transition-state theory on rev-vdW-DF2//r2SCAN+rVV10 gives the reaction [C5H14NSi]* + Mo(NMe2)4 → NMe2* + [C5H14NSi]Mo(NMe2)3* (Mo(NMe2)4 = tetrakis(dimethylamido)molybdenum) at a full inhibitor layer of (dimethylamino)trimethylsilane (bound by SiMe3(NMe2) → SiC5H14N* + ½ H2; 2.0 per nm²) on clean tungsten (110) surface (10 Pa gas pressure, 1.48 nm² cell) (remark: not checked against measurements; with estimated vibrations) a log10 of the net rate per site in s⁻¹ at 150 °C, ignoring competing reactions of -33.2, a log10 of the net rate per site in s⁻¹ at 250 °C, ignoring competing reactions of -28.0 and a log10 of the net rate per site in s⁻¹ at 350 °C, ignoring competing reactions of -24.5.
transition-state theory on rev-vdW-DF2//r2SCAN+rVV10 gives the reaction MoO2(acac)2 → C10H13MoO6* + H* (by C-H scission; MoO2(acac)2 = bis(acetylacetonato)dioxomolybdenum) at a full inhibitor layer of acetylacetone (enol) (bound by Hacac → C5H7O2* + ½ H2; 3.3 per nm²), less one molecule per cell, on clean molybdenum (110) surface (10 Pa gas pressure, 1.54 nm² cell) (remark: not checked against measurements; assumes that the H is carried off; the inhibitors move aside, over an unknown barrier; with estimated vibrations) a log10 of the net rate per site in s⁻¹ at 150 °C, ignoring competing reactions of 4.1, a log10 of the net rate per site in s⁻¹ at 250 °C, ignoring competing reactions of 4.1 and a log10 of the net rate per site in s⁻¹ at 350 °C, ignoring competing reactions of 4.1.
transition-state theory on ωB97M-V//r2SCAN+rVV10 predicts that the reaction Mo(CO)6 → Mo(CO)5* + CO at a full inhibitor layer of HCOOH (bound by HCOOH + NH2* → CHO2* + NH3; 4.3 per nm²) on NH2/NH-terminated amorphous Si3N4 (4.3 NH2/nm², 4.3 NH/nm²) (10 Pa gas pressure, 1.16 nm² cell) (remark: not checked against measurements; an unconfirmed saddle; its edge-sharing tetrahedra may be unusually reactive; one patch of a glass that a learned potential made; the separated products may be too high; the slab has a lower form; with estimated vibrations) has a log10 of the net rate per site in s⁻¹ at 150 °C, ignoring competing reactions of -9.6, a log10 of the net rate per site in s⁻¹ at 250 °C, ignoring competing reactions of -7.8 and a log10 of the net rate per site in s⁻¹ at 350 °C, ignoring competing reactions of -6.5.
transition-state theory on optB88-vdW//r2SCAN+rVV10 gives the reaction O-H* + Ru(tmm)(CO)3 → O-Ru(CO)3(tmm·H)* (Ru(tmm)(CO)3 = tricarbonyl(trimethylenemethane)ruthenium) at a full inhibitor layer of acetic acid (bound by AcOH + OH* → C2H3O2* + H2O; 4.1 per nm²), less one molecule per cell, on a-MoO3 with 4.1 OH/nm² (Mo native oxide model) (10 Pa gas pressure, 1.46 nm² cell) (remark: not checked against measurements; a structure isn't fully relaxed; from a constrained structure, not a true saddle; one patch of a glass that a learned potential made; the product can fall back, so it assumes a further step that takes 1 s; the reference layer relaxed to a lower form; with estimated vibrations) a log10 of the net rate per site in s⁻¹ at 150 °C, ignoring competing reactions of -5.0, a log10 of the net rate per site in s⁻¹ at 250 °C, ignoring competing reactions of -6.5 and a log10 of the net rate per site in s⁻¹ at 350 °C, ignoring competing reactions of -7.6.
transition-state theory on rev-vdW-DF2//r2SCAN+rVV10 predicts that the reaction Ru(EtCp)2 → C14H17Ru* + H* (by C-H scission; Ru(EtCp)2 = bis(ethylcyclopentadienyl)ruthenium) at a full inhibitor layer of benzotriazole (bound by benzotriazole → C6H5N3*; 1.9 per nm²), less one molecule per cell, on bare Ru(0001) (1.57 nm² cell, gas at 10 Pa) (remark: not checked against measurements; with estimated vibrations) has a log10 of the net rate per site in s⁻¹ at 150 °C, ignoring competing reactions of 4.2, a log10 of the net rate per site in s⁻¹ at 250 °C, ignoring competing reactions of 4.1 and a log10 of the net rate per site in s⁻¹ at 350 °C, ignoring competing reactions of 4.1.
transition-state theory on ωB97M-V//r2SCAN+rVV10 gives the reaction Hthd → thd* + H* (by O-H scission, opening one of the surface's Si-O bonds; Hthd = 2,2,6,6-tetramethyl-3,5-heptanedione (enol)) on non-crystalline SiO2 with 4.1 surface OH groups per square nanometer (10 Pa gas pressure, 1.45 nm² cell) (remark: r2SCAN+rVV10 missed its lab check on sticking probabilities; one patch of a glass that a learned potential made; the product can fall back, so it assumes a further step that takes 1 s; the slab has a lower form; with estimated vibrations) a log10 of the net rate per site in s⁻¹ at 150 °C, ignoring competing reactions of -7.4, a log10 of the net rate per site in s⁻¹ at 250 °C, ignoring competing reactions of -8.6, a log10 of the net rate per site in s⁻¹ at 350 °C, ignoring competing reactions of -9.7 and a log10 of the net rate per site in s⁻¹ at 450 °C, ignoring competing reactions of -10.5.
transition-state theory on rev-vdW-DF2//r2SCAN+rVV10 gives the reaction O-H* + RuCpEt(CO)2 → O-Ru(C5H5)(CO)2* + C2H6 (RuCpEt(CO)2 = dicarbonyl(cyclopentadienyl)(ethyl)ruthenium) on non-crystalline HfO2 with 6.7 surface OH groups per square nanometer (10 Pa gas pressure, 1.19 nm² cell) (remark: this method missed its lab check on sticking probabilities; one patch of a glass that a learned potential made; with estimated vibrations) a log10 of the net rate per site in s⁻¹ at 150 °C, ignoring competing reactions of -10.9, a log10 of the net rate per site in s⁻¹ at 250 °C, ignoring competing reactions of -9.2, a log10 of the net rate per site in s⁻¹ at 350 °C, ignoring competing reactions of -8.0 and a log10 of the net rate per site in s⁻¹ at 450 °C, ignoring competing reactions of -7.2.
transition-state theory on r2SCAN+rVV10 predicts that the reaction [C2H3O2]* + WF6 → F* + [C2H3O2]WF5* at a full inhibitor layer of acetic acid (bound by AcOH + OH* → C2H3O2* + H2O; 5.4 per nm²) on amorphous Al2O3 with 7.2 OH per nm² (1.11 nm² cell, gas at 10 Pa) (remark: not checked against measurements; an unconfirmed saddle; one patch of a glass that a learned potential made; other bonds change too; the product can fall back, so it assumes a further step that takes 1 s; the reference layer relaxed to a lower form; the slab has a lower form; with estimated vibrations) has a log10 of the net rate per site in s⁻¹ at 250 °C, ignoring competing reactions of -14.5, a log10 of the net rate per site in s⁻¹ at 400 °C, ignoring competing reactions of -14.2 and a log10 of the net rate per site in s⁻¹ at 550 °C, ignoring competing reactions of -14.0.